crystal	space group	system	theory	remark	formation enthalpy [eV]
TiMoAl6	C2/m	neutral Al vacancy (next to 8 Al, 2 Mo and 2 Ti), 24-atom cell, from the pure elements	rev-vdW-DF2	doubtful: it includes the strain energy of another functional's geometry	1.71
orthorhombic BiSeI	Pnma	neutral Bi vacancy, 24-atom cell, μ_i = μ_i(pure element)	DFT-LDA	doubtful: it includes the strain energy of another functional's geometry	3.07
Ge2SiN4	Cc	neutral N vacancy (site 2 of 4), 28-atom cell, from the pure elements	DFT-LDA	doubtful: it includes the strain energy of another functional's geometry	3.80
rhombohedral ScIn₃O₆	R3	neutral In vacancy (site 1 of 3), 30-atom cell, μ_i = μ_i(pure element)	DFT (PBE)	-	8.30
rhombohedral ordered GeS₀.₅Se₀.₅	R3m	neutral Ge on the Se site, 28-atom cell, μ_i = μ_i(pure element)	LAK	doubtful: it includes the strain energy of another functional's geometry	1.51
monoclinic NiPO₃	C2/m	neutral O vacancy (site 2 of 2), 30-atom cell, μ_i = μ_i(pure element)	DFT-LDA	not the ground state; doubtful: it includes the strain energy of another functional's geometry	2.32
hexagonal MnB₂	P6/mmm	neutral B vacancy, supercell size: 24 atoms, chemical potential limit: B-rich	MACE-MPA-0 (machine-learned potential)	-	0.14
rhombohedral Hf₅CN₄	R3̄m	neutral O at an interstitial site, 30-atom cell, μ_i = μ_i(pure element)	r2SCAN meta-GGA	doubtful	-1.02